Computed values

## cubic neodymium hexaboride (NdB6) [Pm-3m], neutral B-site vacancy (V_B)
r²SCAN with the RPA's correction results
RPA-corrected E_f(V_B): 2.76 eV